An In atom (bonded to 6 O; to 5 O without the defect; 3.53 Å from the defect) at an O vacancy holding one H (charge +1; as H on metal; the missing O was bonded to 2 In, 1 Ga and 1 Zn; nearest metals In at 2.1 Å, Zn at 2.2 Å, Ga at 2.2 Å, In at 2.8 Å and Ga at 3.3 Å) in a-InGaZnO₄ obtained at a quenching rate of 3 K ps⁻¹ was studied in HSE06 on r2SCAN geometries (remark: such values missed their lab check, which had only other elements; a learned potential made the glass; includes a lasting rearrangement of the glass), where its C_Q (e²qQ/h) of ¹¹⁵In equals 372 MHz.
Within LAK on r2SCAN geometries, an In atom (bonded to 5 O; 2.68 Å from the defect) at interstitial H (charge -1; as H on metal; nearest metals Zn at 1.7 Å, In at 1.9 Å, Zn at 2.3 Å, In at 2.7 Å and In at 3.3 Å) in amorphous multicomponent oxide with In, Ga and Zn cations in a mole ratio of 3:1:1 (remark: such values missed their lab check, which had only other elements; a learned potential made the glass; usually not the lowest form at this charge; includes a lasting rearrangement of the glass) is found to have a C_Q (e²qQ/h) of ¹¹⁵In of 154 MHz.
An In atom (bonded to 6 O; 2.68 Å from the defect) at an O vacancy holding two H (charge +2; as one H on metal and a hydroxyl; the missing O was bonded to 2 In and 2 Zn; nearest metals In at 2.0 Å, Zn at 2.1 Å, In at 2.7 Å, Zn at 3.3 Å and Zn at 3.4 Å) in amorphous In-Zn oxide (In:Zn = 2:1) was studied in HSE06 on r2SCAN geometries (remark: such values missed their lab check, which had only other elements; a learned potential made the glass), where its C_Q (e²qQ/h) of ¹¹⁵In equals -140 MHz.
An In atom (bonded to 6 O; 3.70 Å from the defect) at an O vacancy holding two H (charge +2; as one H on metal and a hydroxyl; the missing O was bonded to 1 In, 1 Ga and 2 Zn; nearest metals In at 1.8 Å, Zn at 2.0 Å, Zn at 2.2 Å, Ga at 2.4 Å and Zn at 3.6 Å) in amorphous multicomponent oxide with In, Ga and Zn cations in a mole ratio of 2:1:1 was studied in LAK on r2SCAN geometries (remark: such values missed their lab check, which had only other elements; a learned potential made the glass), where its C_Q (e²qQ/h) of ¹¹⁵In equals -348 MHz.
Within LAK on r2SCAN geometries, an In atom (bonded to 6 O; 2.71 Å from the defect) at interstitial H (charge -1; as a hydroxyl; nearest metals In at 2.6 Å, In at 2.7 Å, Ga at 2.8 Å, In at 2.8 Å and In at 3.0 Å) in a-InGaO (In:Ga = 1:1) (remark: such values missed their lab check, which had only other elements; a learned potential made the glass; the structure isn't a minimum in HSE06; metals trap two of the electrons, and in HSE06 such forms are almost never as stable as charge +1; includes a lasting rearrangement of the glass; the sign means little, as η is near 1) is found to have a C_Q (e²qQ/h) of ¹¹⁵In of 225 MHz.
An In atom (bonded to 5 O; 2.79 Å from the defect) at interstitial H (charge -1; as H on metal; nearest metals Zn at 1.8 Å, In at 1.8 Å, In at 2.8 Å, Ga at 2.9 Å and In at 3.0 Å) in amorphous multicomponent oxide with In, Ga and Zn cations in a mole ratio of 4:1:1 was studied in LAK on r2SCAN geometries (remark: such values missed their lab check, which had only other elements; a learned potential made the glass; usually not the lowest form at this charge; the sign means little, as η is near 1), where its C_Q (e²qQ/h) of ¹¹⁵In equals -72 MHz.
Within HSE06 on r2SCAN geometries, an In atom (bonded to 5 O; 3.69 Å from the defect) at an O vacancy (charge +2; the missing O was bonded to 2 In and 1 Ga; nearest metals Ga at 1.8 Å, In at 2.5 Å, In at 2.6 Å, In at 2.9 Å and In at 3.4 Å) in a-InGaO (In:Ga = 2:1) (remark: such values missed their lab check, which had only other elements; a learned potential made the glass; includes a lasting rearrangement of the glass) is found to have a C_Q (e²qQ/h) of ¹¹⁵In of -293 MHz.
Within HSE06 on r2SCAN geometries, an In atom (bonded to 6 O; 3.77 Å from the defect) at an O vacancy (charge +2; the missing O was bonded to 4 In; nearest metals In at 2.2 Å, In at 2.5 Å, In at 2.9 Å, In at 3.0 Å and In at 3.6 Å) in amorphous In2O3 (remark: such values missed their lab check, which had only other elements; a learned potential made the glass) is found to have a C_Q (e²qQ/h) of ¹¹⁵In of 150 MHz.
Within DFT-r2SCAN, an In atom (bonded to 4 O; to 6 O without the defect; 2.73 Å from the defect) at interstitial H (charge +1; as a hydroxyl; nearest metals In at 2.6 Å, In at 2.6 Å, In at 2.7 Å, In at 2.8 Å and In at 2.8 Å) in amorphous In-Zn oxide (In:Zn = 1:1) (remark: such values missed their lab check, which had only other elements; a learned potential made the glass; includes a lasting rearrangement of the glass) is found to have a C_Q (e²qQ/h) of ¹¹⁵In of 184 MHz and an EFG asymmetry parameter η of 0.41.
An In atom (bonded to 6 O; 3.13 Å from the defect) at interstitial H (charge -1; as H on metal; nearest metals Ga at 1.6 Å, Ga at 2.0 Å, Ga at 2.4 Å, In at 3.1 Å and Ga at 3.2 Å) in amorphous In-Ga oxide (In:Ga = 1:5) was studied in DFT-r2SCAN (remark: such values missed their lab check, which had only other elements; a learned potential made the glass; usually not the lowest form at this charge), where its C_Q (e²qQ/h) of ¹¹⁵In equals 139 MHz and its EFG asymmetry parameter η equals 0.54.
Within HSE06 on r2SCAN geometries, an In atom (bonded to 6 O at 2.10 to 2.39 Å) in amorphous In-Ga-Zn oxide (In:Ga:Zn = 1:1:2) (defect-free, quenched sample 1) (remark: such values missed their lab check, which had only other elements; a learned potential made the glass) is found to have a C_Q (e²qQ/h) of ¹¹⁵In of -114 MHz.
Within LAK on r2SCAN geometries, an In atom (bonded to 5 O; to 6 O without the defect; 2.38 Å from the defect) at an O vacancy holding two H (charge +2; as one H on metal and a hydroxyl; the missing O was bonded to 2 In and 2 Ga; nearest metals Ga at 1.8 Å, Ga at 2.2 Å, In at 2.4 Å, In at 2.5 Å and Zn at 3.5 Å) in amorphous multicomponent oxide with In, Ga and Zn cations in a mole ratio of 4:2:3 (remark: such values missed their lab check, which had only other elements; a learned potential made the glass) is found to have a C_Q (e²qQ/h) of ¹¹⁵In of 279 MHz.